| formula | symmetry | system | functional | remark | result |
|---|---|---|---|---|---|
| RhB | P6₃/mmc | (101̄0) facet, 11.6 Å thick film | PBEsol | - | density of states within about 0.2 eV of the Fermi energy 0.203 states/eV per atom |
| Ta₂MoN₃ | P6̄2m | (101̄0) facet, 13.4 Å thick film | PBEsol | - | density of states within about 0.2 eV of the Fermi energy 0.492 states/eV per atom |
| AlB2-type BaGa₂ | - | (112̄0) facet, 4.4 Å thick film | r2SCAN | doubtful | density of states within about 0.2 eV of the Fermi energy 0.438 states/eV per atom |
| Sc6Au5Ag | - | (010) film, about 7 Å thick ({110} on the underlying cubic axes) | mBEEF | - | density of states within about 0.2 eV of the Fermi energy 0.935 states/eV per atom |
| Ti2Ta | P6/mmm | (10-11) surface, 6.8 Å film | r2SCAN | doubtful: the cells may differ in a second way, such as a distortion that only some of them made, so their differences needn't come from the stated change | density of states within about 0.2 eV of the Fermi energy 1.875 states/eV per atom |
| Pd₄Ni₂Ge₂Si | Amm2 | - | LDA | - | density of states within about 0.2 eV of the Fermi energy 0.265 states/eV per atom |
| Fe₈Sn | I4/mmm | (101) facet, 12.9 Å thick film | r2SCAN | - | density of states within about 0.2 eV of the Fermi energy 0.741 states/eV per atom; spin polarization P close to the Fermi level -52.58 %; largest local magnetic moment (spin contribution) 3.098 μB |
| Ca3Pd2Sn3 | C2/m | (010) surface, 6.9 Å film | HSE06 | - | density of states within about 0.2 eV of the Fermi energy 0.432 states/eV per atom |
| Zr3PtNi2Zn3 | P-62m | - | r2SCAN+rVV10 | - | density of states within about 0.2 eV of the Fermi energy 0.651 states/eV per atom |
| Au₃Sn₂Bi | P2₁/m | (100) facet, 14.4 Å thick film | LDA | doubtful | density of states within about 0.2 eV of the Fermi energy 0.424 states/eV per atom |
| RhPd | - | thin (0001)-oriented layer, ~9 Å thick ({0001} of the parent hexagonal lattice), outermost Pd replaced by Au | LDA | - | density of states within about 0.2 eV of the Fermi energy 1.188 states/eV per atom |
| 2H-Au | - | - | HSE03 | - | density of states within about 0.2 eV of the Fermi energy 0.256 states/eV per atom; Fermi-surface average of vF 15.20 10⁵ m/s |